Calculated properties

Compound  Space group  Case  Functional  Remark  Result
intermetallic TiPdNiAl  F-43m, cubic  -  hybrid DFT (HSE06)  -  electronic DOS in a window of about ±0.2 eV centered on the Fermi energy 0.638 states/eV per atom; avg. Fermi velocity v_F 3.889 10⁵ m/s
ZnHfO3 (zinc hafnium oxide)  R-3, rhombohedral  -  MACE-MPA-0 (machine-learned potential)  -  elastic tensor component C44 16.32 GPa; highest zone-center phonon frequency of the computed cell 620.3 cm^-1; ν (Hill average) 0.423; aggregate compressional wave velocity V_P 4.777 km s⁻¹; speed of sound (shear waves, polycrystal) 1.743 km s⁻¹; Debye temperature (elastic) 258.2 K
intermetallic TiZr2Al  I4/mmm, tetragonal  -  DFT-PBEsol  -  atomic volume 19.1 Å³ per atom
Mn5S2Te3  R3m, rhombohedral  -  DFT (r2SCAN)  not the ground state  crystal density 4.265 g/cm^3; average nearest-neighbor distance ⟨d_NN⟩ 2.563 Å; cell length a 4.282 Å; c lattice constant 53.08 Å; Mn-site bond length averaged over the 4 nearest neighbours 2.641 Å
Fe3Co4Ge (iron cobalt germanide)  P4/mmm, tetragonal  under an applied pressure of 8 GPa  PBEsol+SOC  -  electronic DOS in a window of about ±0.2 eV centered on the Fermi energy 0.799 states/eV per atom; maximum local spin moment 2.763 Bohr magnetons; max. abs. orbital moment on a single atom 0.071 Bohr magnetons
anti-CdI2-type OTi2  -  -  DFT (r2SCAN)  -  Debye temperature (elastic) 699.5 K
SrMgF4 (strontium magnesium fluoride)  I41/a, tetragonal  -  hybrid DFT (HSE06)  doubtful: the cell is unstable against strain in DFT  Hill shear modulus 19.36 GPa; polycrystalline Young's modulus (Hill) 52.61 GPa; elastic tensor component C11 101.6 GPa; elastic tensor component C12 56.00 GPa; elastic tensor component C13 38.43 GPa; elastic tensor component C33 92.52 GPa
Fe2Al3  P-3m1  -  PET-OMat-S (machine-learned potential)  not the ground state  enthalpy of formation -0.24 eV/atom